DFT results

Task: estimate the RPBE on rescaled r²SCAN geometries result for He trapped at a vacancy of Al in AuAl2 (Fm-3m) (remark: not checked against measurements; a site further from the vacancy may bind it more).
Answer: base-10 logarithm of the number of vacancies per host atom needed to bind half of the helium atoms at 100 °C -1.8, base-10 logarithm of the number of vacancies per host atom needed to bind half of the helium atoms at 400 °C -1.5 and base-10 logarithm of the number of vacancies per host atom needed to bind half of the helium atoms at 800 °C -1.4

Q: What does DFT-r2SCAN give for He trapped at a vacancy of Ti in TiC (Fm-3m) (remark: not checked against measurements; the lone vacancy reconstructs, with host C displaced off the lattice sites)?
A: The base-10 logarithm of the number of vacancies per host atom needed to bind half of the helium atoms at 100 °C is -43.8, the base-10 logarithm of the number of vacancies per host atom needed to bind half of the helium atoms at 400 °C is -24.1 and the base-10 logarithm of the number of vacancies per host atom needed to bind half of the helium atoms at 800 °C is -15.0.

Q: What does DFT-r2SCAN give for He trapped at a vacancy of N in TaN (P-62m) (remark: not checked against measurements)?
A: The base-10 logarithm of the number of vacancies per host atom needed to bind half of the helium atoms at 100 °C is -15.1, the base-10 logarithm of the number of vacancies per host atom needed to bind half of the helium atoms at 400 °C is -8.5 and the base-10 logarithm of the number of vacancies per host atom needed to bind half of the helium atoms at 800 °C is -5.4.

Q: What does r²SCAN+rVV10 on rescaled r²SCAN geometries give for He trapped at a vacancy of Ru in Ru2Al3 (I4/mmm) (remark: not checked against measurements)?
A: The base-10 logarithm of the number of vacancies per host atom needed to bind half of the helium atoms at 100 °C is -38.5, the base-10 logarithm of the number of vacancies per host atom needed to bind half of the helium atoms at 400 °C is -21.6 and the base-10 logarithm of the number of vacancies per host atom needed to bind half of the helium atoms at 800 °C is -13.7.

Task: estimate the PBEsol on rescaled r²SCAN geometries result for He trapped at a vacancy of Nb in NbAl3 (I4/mmm) (remark: not checked against measurements).
Answer: base-10 logarithm of the number of vacancies per host atom needed to bind half of the helium atoms at 100 °C -37.7, base-10 logarithm of the number of vacancies per host atom needed to bind half of the helium atoms at 400 °C -21.2 and base-10 logarithm of the number of vacancies per host atom needed to bind half of the helium atoms at 800 °C -13.5

Q: What does RPBE on rescaled r²SCAN geometries give for He trapped at a vacancy in Ta (P4_2/mnm) (most stable of the nonequivalent Ta vacancy sites) (remark: not checked against measurements)?
A: The base-10 logarithm of the number of vacancies per host atom needed to bind half of the helium atoms at 100 °C is -21.3, the base-10 logarithm of the number of vacancies per host atom needed to bind half of the helium atoms at 400 °C is -12.0 and the base-10 logarithm of the number of vacancies per host atom needed to bind half of the helium atoms at 800 °C is -7.6.

Q: What does PBEsol on rescaled r²SCAN geometries give for He trapped at a vacancy of Ir in IrSi (Pnma) (remark: not checked against measurements)?
A: The base-10 logarithm of the number of vacancies per host atom needed to bind half of the helium atoms at 100 °C is -25.5, the base-10 logarithm of the number of vacancies per host atom needed to bind half of the helium atoms at 400 °C is -14.4 and the base-10 logarithm of the number of vacancies per host atom needed to bind half of the helium atoms at 800 °C is -9.3.